Simulation summary

r2SCAN+D4 run on ZnSeO3·H2O (space group Ama2) finished: ρ_calc = 3.98 g/cm³, ΔE vs. competing phases = 8 meV per atom; vs measured: ZnSeO3(H2O) (monoclinic, P21/c): density = 3.83 g/cm³
r2SCAN+U+rVV10 run on RbNiBr3 (space group P63/mmc) finished: ρ_calc = 4.48 g/cm³, ΔE vs. competing phases = -24 meV per atom